Simulation summary

When Ga$_8$O$_5$(BO$_4$)(BO$_3$)$_3$ in Cm is calculated with r2SCAN, the r2SCAN-BTE phonon thermal conductivity at 300 K, maximised over all directions is 7.26 W/m·K.

We ran r²SCAN+rVV10 on Cu2HgSnTe4 in I-42m and found that its crystallographic density D$_x$ is 6.68 g/cm³, its signed distance to the hull of all other phases (positive above) is 2 meV per atom, its atomisation energy per atom is 2.98 eV atom⁻¹ and its D(E$_F$) is 0.03 per eV per atom. Measurements on it find a density of 6.81 g/cm³ (tetragonal, calculated from lattice parameters, X-ray diffraction).